{"formula": "an O vacancy with added H near the interface of amorphous Al2O3 on amorphous In3GaZn2O8", "case": "0.4 Å into the amorphous In3GaZn2O8 from interface 1", "xc": "TASK", "remark": "one site in one model; shallow levels aren't counted; the passivant doesn't stay bonded at the defect; its depth differs with its charge", "stable charge with the Fermi level at the VBM of amorphous In3GaZn2O8 [e]": 3, "stable charge with the Fermi level at the CBM of amorphous In3GaZn2O8 [e]": 1}
{"formula": "near-interface oxygen vacancy in a-HfO2/a-In3GaZn2O8", "case": "layer: amorphous In3GaZn2O8, distance from interface 2: 6.6 Å, bonded atoms: 1 Ga + 1 In + 1 Zn", "xc": "r2SCAN", "remark": "one site in one model; shallow levels aren't counted; the defect moves or rebonds away from this site; a nearby site is lower; a lower state of another sort isn't counted; a lower structure may be missing", "stable charge with the Fermi level at the VBM of amorphous In3GaZn2O8 [e]": 2, "stable charge with the Fermi level at the CBM of amorphous In3GaZn2O8 [e]": 0.00}